DFT results

* F-covered amorphous HfO₂ (6.7 F atoms/nm²), ligand transfer F* + B(CH3)3 → CH3* + BF(CH3)2, which hands CH3 to a top Hf atom (originally bonded to 5 F and 1 O), 1.19 nm² cell: transition-state theory on HSE06-D3(BJ)//r2SCAN+rVV10 (remark: r2SCAN+rVV10 missed its lab check on barriers; a lower path may exist; one patch of a glass that a learned potential made; the products lie above the transition state; the surface is metastable, as it has a lower form) common logarithm of the reaction frequency per free site in s⁻¹ at 150 °C, gas supplied at 1 Torr -5.6, common logarithm of the reaction frequency per free site in s⁻¹ at 250 °C, gas supplied at 1 Torr -4.6, common logarithm of the reaction frequency per free site in s⁻¹ at 350 °C, gas supplied at 1 Torr -3.8, log10 of the unimolecular rate constant in s⁻¹ at 150 °C, adsorbed state to transition state 0.7, log10 of the unimolecular rate constant in s⁻¹ at 250 °C, adsorbed state to transition state 3.1, log10 of the unimolecular rate constant in s⁻¹ at 350 °C, adsorbed state to transition state 4.8
* (101)-oriented alpha-cristobalite SiO₂ with 4.9 Q3 Si-OH surface sites per nm², band of the Ru-O stretch of OH bonded to Ru (mixed with the Ru-O stretch of O bonded to Ru and Si; one mode per cell) at the reacting site after the step O-Ru(C5H5)* + H2O + H2O → O-Ru(OH)* + CpH + H2O (earlier: RuCp2 binds at O-H and loses Cp as CpH), 1.6 nm² cell: rev-vdW-DF2 (remark: the product may have lower forms) avg. bond length (stretching bonds) 1.947 Å